At the GGA-PBEsol level, the (101) Y₂BaO₂ surface [I4/mmm, no. 139] (film 7.7 angstroms in thickness) shows a vacuum work function of 2.62 eV.